First-principles data

Within r2SCAN+rVV10, monolayer SnS₂ stacked on monolayer In2Se3-tet is found to have a binding energy between the layers of 11.9 meV/Å^2, an interlayer distance of 3.51 Å and an interface dipole of 0.0307 eV.